[DFT (PBE)] AlAs2Ga2Sb (I-4m2, No. 119): elastic constant C44 = 43.65 GPa, Poisson's ratio (Hill average) = 0.242, Vickers hardness (empirical estimate) = 5.348 GPa, longitudinal speed of sound in a polycrystal = 4.691 km/s, transverse speed of sound in a polycrystal = 2.738 km/s, elastic Debye temperature = 306.5 K